Simulation summary

We ran r2SCAN on Ga3PtRu2 [Cmmm] and found that its net magnetization is 0.0 μB per atom.
When Cs2InBTe5 [Cc] is calculated with r²SCAN+rVV10, the G is 7 GPa and the elastic modulus (E) is 18 GPa.
When a B2Ni7Sc3(10-12) slab [P63/mmc] (no spin) is calculated with r2SCAN, the γ_surf is 2.2 J m-2.
We ran OFR2 on MnCo3Ga4 [Im-3m] and found that its cell volume per atom is 12 A^3/atom.
We ran r²SCAN+rVV10 on BaFGeIn [P4/nmm] and found that its net magnetization is 0.0 μB per atom.
When LaPd3Si [P4/nmm] is calculated with r2SCAN, the cell volume per atom is 19 A^3/atom.
When B8HgPbTi5 [P3m1] is calculated with r2SCAN, the calculated band gap is 0.0 eV.
When an InZnZr(11-20) slab [P63/mmc] (slab: large) is calculated with RPBE, the DFT (RPBE) adsorption energy for H* is -0.76 eV, the CO adsorption energy (RPBE) is -1.59 eV and the energy of adsorption of H minus that of CO using the Hammer–Hansen–Nørskov revised PBE (RPBE) functional is 0.82 eV.
When Be2MgS3 [Cmc21] is calculated with HSE06, the calculated direct band gap is 5.06 eV.
We ran r²SCAN+rVV10 on an ordered OsAsTe0.5Se0.5(100) slab [P21] and found that its ionization potential (IP) is 5.1 eV.
When AlMg2NbO6 [R3] is calculated with LDA, the cell volume per atom is 10 A^3/atom.
When AsFe2Ge [P21/c] is calculated with r2SCAN, the bulk elastic modulus is 118 GPa.
When BeHfMgS4 [Pnma] is calculated with r2SCAN, the G is 46 GPa and the elastic modulus (E) is 118 GPa.
We ran r²SCAN+rVV10 on YAg5Te4 [P2/c] and found that its cell volume per atom is 26 A^3/atom.
When Be2Sn3Se3S3Cl4 [P-1] is calculated with HSE06, the calculated direct band gap is 1.99 eV.
We ran r2SCAN on a BCLa2(10-2) slab [P21/m] and found that its work function φ is 2.7 eV.
When La4O7 [Iba2] is calculated with r2SCAN, the enthalpy of formation is -3.3 eV atom⁻¹.
When the (0001) surface of Fe3GaGe2 [P6/mmm] is calculated with r2SCAN, the γ_surf is 1.6 J m-2.
We ran HSE06 on Pt2S3Tl [P-3m1] and found that its calculated band gap is 1.2 eV.
When the (11-20) surface of K3SbTe3 [R3m] is calculated with HSE06, as a correction to r²SCAN+rVV10, the HSE06-calculated ionization energy (IE) is 3.51 eV and the EA (HSE06, most stable surface) is 2.06 eV.
We ran HSE06 on BGd7O32TaV7 [Cm] and found that its calculated band gap is 3.8 eV.
When the (110) surface of NbNi8 [I4/mmm] is calculated with PBEsol, the work function φ is 4.9 eV.
When a Ga4Ni13OsZn6(-241) slab [P1] (no spin) is calculated with r2SCAN, the γ_surf is 1.7 J m-2.
When an ordered Cs0.5K1.5SiAs2(001) slab [C2/m] is calculated with HSE06, as a correction to r²SCAN+rVV10 (remark: about 0.9 eV more on a face of like energy), the HSE06-calculated ionization energy (IE) is 1.87 eV and the E_vac − E_C (HSE06) is 0.17 eV.